Calculated properties

[RPBE] Zr diffusion along the coincidence interface of Ir(111) with O-terminated α-quartz SiO2(0001), matched at 13:4 surface cells, rotated by 13.9°, SiO2 strained by -0.4% and -0.4% (remark: the same calculation in r2SCAN missed its lab check; an idealized interface): E_m of the substitutional Zr–Ir vacancy pair along [-101] = 2.94 eV, E_m of the substitutional Zr–Ir vacancy pair along [1-21] = 2.94 eV